Computed values

[DFT (PBEsol)] TiCo2Si, (110) film, about 8 Å thick (remark: doubtful): highest spin magnetic moment among all atomic sites = 0.130 Bohr magnetons
[DFT (LDA)] (001)-oriented gamma-MnO2 surface in C2/m, 15.0-Å-thick slab (remark: not the ground state): highest spin magnetic moment among all atomic sites = 2.959 Bohr magnetons
[PBEsol+SOC] orthorhombic CdVO3 in Pnma: highest spin magnetic moment among all atomic sites = 0.953 Bohr magnetons, largest absolute orbital contribution to an atom's magnetic moment = 0.026 Bohr magnetons
[r2SCAN+rVV10] monoclinic AgMnBr3 in C2/m: highest spin magnetic moment among all atomic sites = 4.626 Bohr magnetons